AlP [F-43m, no. 216] (in shear on (111) along [11-2], other stresses relaxed) was studied in r²SCAN, where its strain normal to the plane (at 21% shear strain) equals -0.4 %, its strain normal to the plane (at 24.5% shear strain) equals -0.6 %, its strain normal to the plane (at 28% shear strain) equals -0.9 %, its strain normal to the plane (at 31.5% shear strain) equals -1.3 %, its strain normal to the plane (at 35% shear strain) equals -1.7 % and its strain normal to the plane (at 38.5% shear strain) equals -2.1 %.
Ordered Al-for-Ge substitution (1 per 16 Ge sites) in Ge [Fd-3m, no. 227] (neutral Ge15Al cell of symmetry F-43m, in shear on (111) along [11-2], other stresses relaxed) was studied in r²SCAN, where its strain normal to the plane (at 21% shear strain) equals 0.0 %, its strain normal to the plane (at 24.5% shear strain) equals -0.1 %, its strain normal to the plane (at 28% shear strain) equals -0.2 %, its strain normal to the plane (at 31.5% shear strain) equals -0.3 % and its strain normal to the plane (at 35% shear strain) equals -0.5 %.
AlAs [F-43m, no. 216] (in biaxial tension in (100), equal strains in the plane, free along its normal) was studied in r²SCAN, where its strain normal to the plane (at 24% biaxial strain) equals -31.5 %.
AlN [F-43m] (in shear on (111) along [11-2], other stresses relaxed) was studied in r²SCAN, where its strain normal to the plane (at 1.4% shear strain) equals 0.0 %, its strain normal to the plane (at 3.5% shear strain) equals 0.0 %, its strain normal to the plane (at 7% shear strain) equals 0.0 %, its strain normal to the plane (at 10.5% shear strain) equals -0.1 %, its strain normal to the plane (at 14% shear strain) equals -0.3 % and its strain normal to the plane (at 17.5% shear strain) equals -0.5 %.
CoAl [Pm-3m] (under a constant hydrostatic pressure of 8 GPa, in shear on (110) along [001], other stresses relaxed, stress and strain counted from the hydrostatic state) was studied in r²SCAN (remark: run without spin, though a magnetic state lies lower at the highest stress), where its strain normal to the plane (at 21% shear strain) equals 4.7 %, its strain normal to the plane (at 24.5% shear strain) equals 6.1 %, its strain normal to the plane (at 28% shear strain) equals 7.4 %, its strain normal to the plane (at 31.5% shear strain) equals 8.8 % and its strain normal to the plane (at 35% shear strain) equals 10.1 %.
Within r²SCAN, AsB [F-43m, no. 216] (in biaxial tension in (100), equal strains in the plane, free along its normal) is found to have a strain normal to the plane (at 0.8% biaxial strain) of -0.4 %, a strain normal to the plane (at 2% biaxial strain) of -0.9 %, a strain normal to the plane (at 4% biaxial strain) of -1.8 %, a strain normal to the plane (at 6% biaxial strain) of -2.8 %, a strain normal to the plane (at 8% biaxial strain) of -3.8 % and a strain normal to the plane (at 10% biaxial strain) of -4.8 %.
CSi [P63mc, no. 186] (6H polytype, in shear on (0001) along [2-1-10], other stresses relaxed) was studied in r²SCAN, where its strain normal to the plane (at 1.4% shear strain) equals 0.0 %, its strain normal to the plane (at 3.5% shear strain) equals 0.0 %, its strain normal to the plane (at 7% shear strain) equals 0.1 %, its strain normal to the plane (at 10.5% shear strain) equals 0.2 %, its strain normal to the plane (at 14% shear strain) equals 0.4 % and its strain normal to the plane (at 17.5% shear strain) equals 0.5 %.
Within r²SCAN, CZr [Fm-3m, no. 225] (in shear on (111) along [11-2], other stresses relaxed) is found to have a strain normal to the plane (at 1.4% shear strain) of 0.0 %, a strain normal to the plane (at 3.5% shear strain) of 0.1 %, a strain normal to the plane (at 7% shear strain) of 0.4 %, a strain normal to the plane (at 10.5% shear strain) of 0.9 % and a strain normal to the plane (at 14% shear strain) of 1.5 %.
Within r²SCAN, F2Mg [P42/mnm, no. 136] (rutile-type structure, in shear on (010) along [001], other stresses relaxed) is found to have a strain normal to the plane (at 38.5% shear strain) of 3.9 %, a strain normal to the plane (at 40.2% shear strain) of 4.3 % and a strain normal to the plane (at 42% shear strain) of 5.0 %.
Within r²SCAN, IrO2 [P42/mnm, no. 136] (rutile-type structure, in shear on (010) along [001], other stresses relaxed) (remark: run without spin, though a magnetic state lies lower at the highest stress; past the peak, where the crystal may have given way) is found to have a strain normal to the plane (at 42.9% shear strain) of 5.5 %.
Within r²SCAN, Re [P63/mmc, no. 194] (in shear on (0001) along [2-1-10], other stresses relaxed) (remark: in r2SCAN the structure is unstable, or nearly so, even before it's strained) is found to have a strain normal to the plane (at 14% shear strain) of 0.2 % and a strain normal to the plane (at 17.5% shear strain) of 0.2 %.
Within r²SCAN, Al2Pt [Fm-3m, no. 225] (fluorite-type structure, in shear on (001) along [100], other stresses relaxed) (remark: past the first instability in r2SCAN) is found to have a strain normal to the plane (at 8.8% shear strain) of -1.1 %.